NiSi/AlAs (110) Schottky junction; r2SCAN; interface energy per unit area: 1.34 J m⁻²